{"compound": "AuAgPt", "space_group": "C2/m, monoclinic", "method": "DFT (r2SCAN)", "reflectance (λ = 450 nm) [%]": 57, "reflectance (λ = 550 nm) [%]": 62, "reflectance (λ = 633 nm) [%]": 63, "reflectance (λ = 650 nm) [%]": 63}
{"compound": "Sr2Pd4Sn3Sb", "space_group": "P-4m2", "method": "DFT (r2SCAN)", "reflectance (λ = 450 nm) [%]": 40, "reflectance (λ = 550 nm) [%]": 61, "reflectance (λ = 633 nm) [%]": 68, "reflectance (λ = 650 nm) [%]": 69}